Calculated properties

At the RPBE+D4 level, diffusion of the Al vacancy in bulk NiAl (remark: the same calculation in r2SCAN missed its lab check) shows a migration energy of 2.01 eV.